DFT results

InCd2LiSe4 (I-42m, No. 121), (001) biaxial strain, ε = +1.5%; HSE06 hybrid DFT; theoretical lowest direct band-gap energy E_dir 2.041 eV; hole effective mass (harmonic mean over directions) 0.445 m₀; ΔE vs. the undeformed cell 1.471 meV atom⁻¹; average in-plane stress (tensile positive) 0.575 GPa